* K$_2$PuF$_6$ (#71): r2SCAN+U magnetisation 0.31 T
* BaSr$_2$Al$_2$ (#36): r2SCAN+rVV10 (remark: metallic, and in good metals electrons carry most of the heat) bulk over shear modulus 1.90, longitudinal sound speed 3.31 km/s, transverse sound speed 1.84 km/s, mean sound speed 2.05 km/s, Debye temperature 178 K, minimum lattice thermal conductivity 0.33 W/(m K)
* KCrUO$_6$(NO$_3$) (#14): r²SCAN electrons per atom (filled shells, U 5f) 2.6, band centre from the valence band top (filled shells, U 5f) -1.53 eV, electrons per atom (filled shells, N 2p) 1.8, band centre from the valence band top (filled shells, N 2p) -7.44 eV, electrons per atom (filled shells, O 2p) 4.5, band centre from the valence band top (filled shells, O 2p) -2.18 eV
* CsRb$_2$Np$_3$S$_8$ (#160): r2SCAN+rVV10 electron density of states mass 4.3 m_e, effective density of conduction states at 300 K 2.2e+20 per cm³, distance to the next conduction band of its spin 0.06 eV, distance to the conduction bottom of the other spin 0.05 eV, hole mass 15 m_e, hole density of states mass 5.1 m_e
* Ti2S (Pnnm): r²SCAN shear modulus 92.0 GPa, Young's modulus 231 GPa, Poisson ratio 0.25, density 4.84 g/cm³, hydrostatic bulk modulus 157 GPa, universal anisotropy index 0.24; vs lab value: density = 4.8 g/cm³
* Ag$_2$GeO$_3$ (#19): r2SCAN shifted to the HSE06 gap theoretical onset above band gap 0.03 eV, onset of direct absorption at 10 per μm 3.46 eV, direct absorption at 589 nm 3.4 per μm, efficiency of an ideal solar cell 0.5 μm thick by direct absorption 30.7 %
* CaSnO3 (P21/c): r²SCAN field gradient Vzz (Ca) -3.74 ×10²¹ V/m², field gradient's asymmetry (Ca) 0.26, quadrupole coupling size (Ca) 3.69 MHz, highest NQR line (Ca) 0.785 MHz, field gradient Vzz (Sn) -12.7 ×10²¹ V/m², field gradient's asymmetry (Sn) 0.49
* MnCr$_2$HfS$_6$ (#146): r²SCAN shear modulus 46.1 GPa, Young's modulus 118 GPa, Poisson ratio 0.28, density 4.73 g/cm³, hydrostatic bulk modulus 87.8 GPa, universal anisotropy index 0.27
* Hf2TiNi2Pd2As4 (Pm): r²SCAN bulk modulus 143 GPa
* Hf4InGe7 (I-4m2): r²SCAN nearest neighbours (Ge–Ge) 2.64 Å, nearest neighbours (In–Ge) 2.70 Å, nearest neighbours (Hf–Ge) 2.75 Å
* Zr$_4$CBi$_2$N (#164): r²SCAN field gradient Vzz (N) -0.55 ×10²¹ V/m², field gradient's asymmetry (N) 0.00, quadrupole coupling size (N) 0.274 MHz, highest NQR line (N) 0.205 MHz
* CuTaF$_6$ (#87): r²SCAN hole mass (in the ab plane) 5.7 m_e, hole mass (along c) 9.2 m_e